DFT results

harmonic transition-state theory on RPBE//rev-vdW-DF2 predicts that NO* + * → N* + O* on Ir(100), with * a surface site has a log10(k1/s⁻¹), forward step, T = 200 °C of 7.0, a log10(k1/s⁻¹), forward step, T = 300 °C of 7.9, a log10(k1/s⁻¹), forward step, T = 400 °C of 8.6 and a lg(k_rev/s⁻¹) at 300 °C, site-normalised, unit coverages of 4.1.
harmonic transition-state theory on rev-vdW-DF2 predicts that the reaction AlH(N(CH3)2)* → AlH* + N(CH3)2* on Al/Cu-terminated θ-CuAl2(101) (remark: this method missed its lab check on barriers) has a log10(k1/s⁻¹), forward step, T = 200 °C of 3.1, a log10(k1/s⁻¹), forward step, T = 300 °C of 4.9, a log10(k1/s⁻¹), forward step, T = 400 °C of 6.1 and a lg(k_rev/s⁻¹) at 300 °C, site-normalised, unit coverages of 6.2.
harmonic transition-state theory on r2SCAN+rVV10//rev-vdW-DF2 predicts that SiH3Cl* dissociation to SiH2Cl* + H* on the (100) face of Ni-terminated δ-Ni2Si, axes chosen so that b < a < c, carrying 13.4 Si per nm² (1.05 nm² cell) (remark: the same calculation in rev-vdW-DF2 missed its lab check on clean surfaces' barriers; the surface itself rearranges) has a log10(k1/s⁻¹), forward step, T = 200 °C of 7.7, a log10(k1/s⁻¹), forward step, T = 300 °C of 8.4, a log10(k1/s⁻¹), forward step, T = 400 °C of 8.9, a lg(k_rev/s⁻¹) at 300 °C, site-normalised, unit coverages of -6.5 and a log10 γ at 300 °C, γ = reaction probability per gas-surface collision of -3.3.
harmonic transition-state theory on RPBE//rev-vdW-DF2 predicts that the reaction SiHCl3* → SiHCl2* + Cl* on Si-terminated NiSi2(111) precovered with 7.8 CO per nm² (1.15 nm² cell) (remark: the surface itself rearranges; the layer rearranges into a lower form than its reference; the layer has a lower arrangement that the search missed; counts from the reactant's rearranged layer; the top may be too high, as its layer is in a higher form than the reactant's; the layer is metastable; the barrier may be too low, as DFT didn't follow the whole path; the reactant is unbound in this method, so this means little) has a log10(k1/s⁻¹), forward step, T = 200 °C of 2.7, a log10(k1/s⁻¹), forward step, T = 300 °C of 4.5 and a log10(k1/s⁻¹), forward step, T = 400 °C of 5.8.